[HSE06 fit to orders, Monte Carlo] ZnCr2Se4 [Fd-3m], couplings: orders-hse06, transition: Curie, tesla: 5, scale: 1.44 (remark: with the couplings times 1.44): Curie temperature T_C from exchange parameters fitted to HSE06 energies of magnetic configurations = 132 K